Simulation summary

BN (space group F-43m, cubic), Mgᵢ, zero net charge
functional: r2SCAN meta-GGA
nearest-neighbor Mg–N distance: 1.77 angstrom
k_stretch(Mg–N) for the nearest N: 24.6 eV/Å²
nearest-neighbor Mg–B distance: 1.85 angstrom
k_stretch(Mg–B) for the nearest B: 20.5 eV/Å²
Mg–N distance (2nd to 3rd nearest N atoms): 1.86 angstrom
Mg–N stretching force constant for the 2nd to 3rd nearest N atoms: 14.5 eV/Å²